Simulation summary

We ran r2SCAN meta-GGA on Sc$_{4}$BiAsTe$_{2}$ [P2/m] and found that its calculated E$_{g}$^SOC is 0.00 eV. We ran r2SCAN meta-GGA on LaAuZn$_{2}$ [F-43m] and found that its calculated E$_{g}$^SOC is 0.00 eV. When PdSbSe [P2$_{1}$3] is calculated with HSE06 hybrid DFT, the calculated E$_{g}$^SOC is 0.00 eV. As measured, PdSbSe (phase not stated) has a band gap of 0 eV (a metal, no gap). We ran r2SCAN meta-GGA on ordered Zr$_{0.75}$Ti$_{0.25}$Sb$_{0.5}$P$_{0.5}$ [P3m1] and found that its calculated E$_{g}$^SOC is 0.00 eV. We ran r2SCAN meta-GGA on Pt$_{2}$InBi [P-6m2] and found that its calculated E$_{g}$^SOC is 0.00 eV. We ran r2SCAN+rVV10 on Ba$_{6}$Sb$_{2}$PS [P2$_{1}$/c] and found that its calculated E$_{g}$^SOC is 0.00 eV. When SrAu$_{7}$In$_{2}$Si$_{2}$ [C2/m] is calculated with r2SCAN meta-GGA, the calculated E$_{g}$^SOC is 0.00 eV. We ran HSE06 hybrid DFT on Y$_{6}$SnGe$_{2}$Se$_{3}$ [C2/m] and found that its calculated E$_{g}$^SOC is 0.00 eV. When SrPtAl [P2$_{1}$3] is calculated with r2SCAN meta-GGA, the calculated E$_{g}$^SOC is 0.00 eV. When BaPdPtIn5 [Imm2] is calculated with r2SCAN meta-GGA, the calculated E$_{g}$^SOC is 0.00 eV. We ran HSE06 hybrid DFT on Rb$_{4}$SrU$_{3}$O$_{12}$ [Im-3m] and found that its calculated E$_{g}$^SOC is 3.15 eV. We ran r2SCAN meta-GGA on NbPd$_{9}$Au$_{2}$ [P4/mmm] and found that its calculated E$_{g}$^SOC is 0.00 eV. When Mg$_{2}$WN$_{3}$ [C2/c] is calculated with HSE06 hybrid DFT, the calculated E$_{g}$^SOC is 0.00 eV. When Mg$_{3}$Au$_{4}$In [P4/mmm] is calculated with r2SCAN meta-GGA, the calculated E$_{g}$^SOC is 0.00 eV. We ran HSE06 hybrid DFT on NaAcCu$_{2}$Sb$_{2}$ [P-3m1] and found that its calculated E$_{g}$^SOC is 0.00 eV. We ran r2SCAN meta-GGA on Y4Rh3Au [P4/mmm] and found that its calculated E$_{g}$^SOC is 0.00 eV.